substitutional fluorine impurity (F_O) in amorphous In-Ga-Zn-O of composition In:Ga:Zn = 3:1:1, O site originally coordinated by Zn (1.92 Å) and two In (2.06, 2.08 Å), E_F at the CBM, referenced to ½F2 and ½O2
functional: DD-PBE0
remark: a learned potential made the glass; not checked against measurements; one site in one model; the ion has left its site, so it's more like an interstitial near a neutral vacancy
E^f (q = -1): -0.56 eV